Simulation summary

Calculations on tetragonal CoPtSi4(101) [No. 123] (12.8 Å thin film) with DFT-PBEsol yield a density of states within about 0.2 eV of the Fermi level of 0.266 states/eV per atom.
With DFT-PBE, we obtain for rhombohedral ZrTaC2(10-10) [No. 166] (4.7 Å thin film) a density of states within about 0.2 eV of the Fermi level of 0.659 states/eV per atom.
Calculations on the (111) surface of Co [Fm-3m] (10.2 Å film) with DFT-PBE yield a density of states within about 0.2 eV of the Fermi level of 1.124 states/eV per atom, a spin polarisation near the Fermi level of -72.46 % and a largest spin moment on one atom of 1.786 μB.
With PW91, we obtain for orthorhombic ordered W0.5Mo0.5 [No. 65] a density of states within about 0.2 eV of the Fermi level of 0.551 states/eV per atom and a mean Fermi velocity of 7.595 10⁵ m/s.
Calculations on trigonal PtCuAl3(11-20) [No. 156] (6.4 Å thin film) with DFT-PBE yield a density of states within about 0.2 eV of the Fermi level of 0.341 states/eV per atom.
With DFT-PBEsol, we obtain for the (010) surface of TaNb3AsP3 [Cm] (5.0 Å film) a density of states within about 0.2 eV of the Fermi level of 0.667 states/eV per atom.
Calculations on the (010) surface of PdNiSi2 [Pmmn] (9.9 Å film) with DFT-PBEsol yield a density of states within about 0.2 eV of the Fermi level of 0.367 states/eV per atom.
Calculations on HfNbC2 [P4/mmm] with RPBE yield a density of states within about 0.2 eV of the Fermi level of 0.301 states/eV per atom and a mean Fermi velocity of 6.992 10⁵ m/s.
With DFT-PBE, we obtain for a (10-11)-oriented slab of zirconium (~10 Å thick, outermost Zr replaced by Y) a density of states within about 0.2 eV of the Fermi level of 1.341 states/eV per atom.
Calculations on a (100)-oriented slab of indium bismuthide (~12 Å thick, outermost Bi replaced by Sb) with DFT (LDA) (remark: doubtful) yield a density of states within about 0.2 eV of the Fermi level of 0.385 states/eV per atom.
Calculations on trigonal ZrTi2N3(10-10) [No. 164] (8.0 Å thin film) with DFT-r2SCAN yield a density of states within about 0.2 eV of the Fermi level of 0.445 states/eV per atom.
Calculations on copper(110) (19.3 Å thin film) with DFT-PBEsol yield a density of states within about 0.2 eV of the Fermi level of 0.326 states/eV per atom.
Calculations on a (110)-oriented slab of FeCo (~8 Å thick, outermost Co replaced by Mo) with DFT-PBEsol yield a density of states within about 0.2 eV of the Fermi level of 1.206 states/eV per atom, a spin polarisation near the Fermi level of -28.98 % and a largest spin moment on one atom of 2.486 μB.
Calculations on the (11-20) surface of Ga2TeSe [R-3m] (5.9 Å film) with DFT-PBEsol (remark: doubtful) yield a density of states within about 0.2 eV of the Fermi level of 0.493 states/eV per atom.
Calculations on orthorhombic KHg2(110) [No. 74] (10.8 Å thin film) with DFT-PBEsol (remark: doubtful) yield a density of states within about 0.2 eV of the Fermi level of 0.448 states/eV per atom.
Calculations on cubic NiTi2(111) [No. 225] (6.8 Å thin film) with DFT-PBE yield a density of states within about 0.2 eV of the Fermi level of 2.062 states/eV per atom.
Calculations on a 2D form of monoclinic HfVS4 [No. 12] (thickness of 2 layers) with DFT-r2SCAN yield a density of states within about 0.2 eV of the Fermi level of 0.293 states/eV per atom, a spin polarisation near the Fermi level of 93.32 % and a largest spin moment on one atom of 1.115 μB.
Calculations on a (110)-oriented slab of gallium antimonide (~9 Å thick, outermost Sb replaced by N) with DFT (LDA) yield a density of states within about 0.2 eV of the Fermi level of 0.639 states/eV per atom.
With DFT-r2SCAN, we obtain for LaCuAl3 [I4mm] a density of states within about 0.2 eV of the Fermi level of 0.265 states/eV per atom.
With DFT-PBE, we obtain for orthorhombic ZrRuSi2(010) [No. 26] (21.2 Å thin film) a density of states within about 0.2 eV of the Fermi level of 0.584 states/eV per atom.
With DFT-PBE, we obtain for the (110) surface of Ti2MnCo [P4/mmm] (6.2 Å film) (remark: doubtful) a density of states within about 0.2 eV of the Fermi level of 1.266 states/eV per atom.
With DFT (LDA), we obtain for a 2D form of monoclinic Hf3SSe3Te2 [No. 8] (thickness of 2 layers) a density of states within about 0.2 eV of the Fermi level of 0.166 states/eV per atom.
With DFT-r2SCAN, we obtain for a (010)-oriented slab of FeNiB2 (film thickness ~7 Å, plane indexed on the ordered lattice, Mn replacing the outermost Fe atoms) a density of states within about 0.2 eV of the Fermi level of 0.430 states/eV per atom, a spin polarisation near the Fermi level of -27.79 % and a largest spin moment on one atom of 3.089 μB.
With r2SCAN+rVV10, we obtain for tetragonal ordered Ge0.5SiSn0.5C [No. 119] a density of states within about 0.2 eV of the Fermi level of 0.086 states/eV per atom.
With DFT-PBEsol, we obtain for tetragonal Ru2PtNi(110) [No. 99] (3.8 Å thin film) a density of states within about 0.2 eV of the Fermi level of 1.561 states/eV per atom.
With SCAN, we obtain for B11 TiCu a density of states within about 0.2 eV of the Fermi level of 0.584 states/eV per atom and a mean Fermi velocity of 3.860 10⁵ m/s.
Calculations on a (100)-oriented slab of TiNiSi2 (film thickness ~8 Å, plane indexed on the ordered lattice, Hf replacing the outermost Ti atoms) with RPBE yield a density of states within about 0.2 eV of the Fermi level of 0.393 states/eV per atom.
With MS2, we obtain for orthorhombic iron monoboride(001) [No. 62] (4.0 Å thin film) a density of states within about 0.2 eV of the Fermi level of 0.246 states/eV per atom, a spin polarisation near the Fermi level of -28.90 % and a largest spin moment on one atom of 2.370 μB.
Calculations on body-centered cubic gold(110) (9.2 Å thin film) with DFT-PBEsol yield a density of states within about 0.2 eV of the Fermi level of 0.310 states/eV per atom.
Calculations on orthorhombic NiPdGe2 [No. 31] with SCAN yield a density of states within about 0.2 eV of the Fermi level of 0.263 states/eV per atom.
With DFT-PBEsol, we obtain for the (001) surface of MnAu2 [I4/mmm] (12.9 Å film) a density of states within about 0.2 eV of the Fermi level of 0.517 states/eV per atom, a spin polarisation near the Fermi level of -39.35 % and a largest spin moment on one atom of 3.876 μB.
Calculations on a 2D form of monoclinic MoReSe4 [No. 8] (layer number N = 1) with rev-vdW-DF2 yield a density of states within about 0.2 eV of the Fermi level of 0.428 states/eV per atom.